First-principles data

silicon monovacancy near the interface of HfSiO4 with the (001) face of silicon, on the Si side, 1.8 Å from interface 1 (HfSiO4 on the top (001) face of Si), site with 4 Si nearest neighbors by TASK (remark: one site in one model; a metastable level in HSE06; a nearby site is lower; a lower state of another sort isn't counted; the defect moves or rebonds away from this site; includes a wider rearrangement of the stack; its rebonding leaves an atom further out short of a bond; not converged with the cell's size; the same calculation in HSE06 missed its lab check) → transition level above valence band of Si (0/-1) 0.03 eV